Computed values

- KAgNi2F6 (P4/mmm): r²SCAN+U minimum Ni–F interatomic distance 1.97 Å, minimum Ag–F interatomic distance 2.78 Å, minimum K–F interatomic distance 2.81 Å
- C12H11NO4 (P-1): DFT (r2SCAN) Eg (r2SCAN, no SOC) 3.13 eV
- Sr6PtSb2 (P-62m): r²SCAN+rVV10 saturation magnetisation μ_0M_s 0.030 T, spin polarization at the Fermi level -50 %
- BaAm2Si2S8 (Cc): DFT (r2SCAN) mean atomic volume 24.9 Å³/atom